According to EAM (force field), cubic Cu7Ni in Fm-3m has a modulus of rigidity (Hill average) of 52.31 GPa, a VRH-averaged elastic modulus E of 139.9 GPa, a C11 of 178.6 GPa, a C12 of 125.9 GPa and a C44 of 82.49 GPa.
At the DFT-PBE level, rock-salt lithium bromide shows a modulus of rigidity (Hill average) of 17.67 GPa, a VRH-averaged elastic modulus E of 43.08 GPa, a C11 of 45.39 GPa, a C12 of 15.57 GPa and a C44 of 19.80 GPa. Measurements on it find a shear modulus of 15.02 GPa (NaCl structure, polycrystal, 298 K, Voigt-Reuss-Hill average of single-crystal constants, from single-crystal elastic constants), a Young's modulus of 37.67 GPa (NaCl structure, polycrystal, 298 K, Voigt-Reuss-Hill average of single-crystal constants, from single-crystal elastic constants), a C11 of 39.37 GPa (NaCl structure, single crystal, 298 K, adiabatic, ultrasonic), a C12 of 18.8 GPa (single crystal, 298 K) and a C44 of 18.85 GPa (NaCl type, single crystal, 300 K, adiabatic).
At the SevenNet-0 (machine-learned potential) level, trigonal Sn2CuAg in P-3m1 shows a modulus of rigidity (Hill average) of 11.12 GPa, a VRH-averaged elastic modulus E of 31.51 GPa, a C11 of 83.21 GPa, a C12 of 69.33 GPa, a C13 of 47.75 GPa and a C33 of 79.39 GPa.
According to SevenNet-l3i5 (machine-learned potential), rhombohedral AlBi2ScO6 in R3 has a modulus of rigidity (Hill average) of 49.94 GPa, a VRH-averaged elastic modulus E of 133.8 GPa, a C11 of 239.1 GPa, a C12 of 133.2 GPa, a C13 of 99.38 GPa and a C33 of 156.8 GPa.
At the PBE+D3(BJ) level, orthorhombic zirconium pentatelluride in Cmcm shows a modulus of rigidity (Hill average) of 11.83 GPa, a VRH-averaged elastic modulus E of 30.93 GPa and a ν_VRH of 0.307. In the lab, it shows a Young's modulus of 110 GPa (orthorhombic, single crystal, 298 K, approximate value, flexural mode, vibrating reed).
According to MACE-MPA-0+D3(BJ) (machine-learned potential), rhombohedral scandium aluminate in R3c has a modulus of rigidity (Hill average) of 105.2 GPa, a VRH-averaged elastic modulus E of 264.9 GPa, a C11 of 378.4 GPa, a C12 of 166.2 GPa, a C13 of 95.04 GPa and a C33 of 243.6 GPa. When ScAlO3 (perovskite, Pnma) is measured, the shear modulus is 140 GPa (isotropic aggregate value).
According to DFT-PBEsol, hexagonal rubidium chloride in P6_3/mmc has a modulus of rigidity (Hill average) of 3.40 GPa and a VRH-averaged elastic modulus E of 9.35 GPa. In the lab, RbCl (Fm-3m) shows a shear modulus of 7.8 GPa and a Young's modulus of 19 GPa (polycrystal, 298 K).
At the DFT-PBEsol level, TaNbP2 in Imm2 shows a modulus of rigidity (Hill average) of 119.8 GPa, a VRH-averaged elastic modulus E of 302.2 GPa, a ν_VRH of 0.262, a polycrystalline longitudinal elastic wave velocity v_l of 6.423 km/s, a transverse sound velocity v_t of the polycrystalline aggregate of 3.650 km/s and an elastic Debye temperature θ_D of 484.5 K.
According to DFT-PBEsol, rhombohedral ordered In0.2Al0.8N in R-3m has a modulus of rigidity (Hill average) of 178.2 GPa, a VRH-averaged elastic modulus E of 429.2 GPa, a C11 of 514.6 GPa, a C12 of 127.9 GPa and a C13 of 76.66 GPa.
According to SevenNet-l3i5 (machine-learned potential), cubic AgRu2Ta in Fm-3m has a modulus of rigidity (Hill average) of 37.99 GPa, a VRH-averaged elastic modulus E of 108.1 GPa, a C11 of 271.0 GPa, a C12 of 212.6 GPa, a C44 of 45.30 GPa and a ν_VRH of 0.422.
At the PET-OMat-S+D3(BJ) (machine-learned potential) level, wurtzite InSb in P63mc shows a modulus of rigidity (Hill average) of 16.72 GPa, a VRH-averaged elastic modulus E of 43.69 GPa, a C11 of 61.57 GPa, a C12 of 31.84 GPa, a C13 of 17.86 GPa and a C33 of 80.39 GPa. Measurements on InSb (F-43m) find a shear modulus of 23 GPa (isotropic average). Measurements on InSb (zincblende, F-43m) find a Young's modulus of 61.9 GPa (isotropic polycrystal average).
According to Stillinger-Weber (force field), trigonal ordered Cd0.5Zn0.5S0.75Se0.25 in P3m1 has a modulus of rigidity (Hill average) of 36.64 GPa, a VRH-averaged elastic modulus E of 94.34 GPa, a C11 of 125.5 GPa, a C12 of 50.13 GPa, a C13 of 45.75 GPa and a C33 of 131.7 GPa.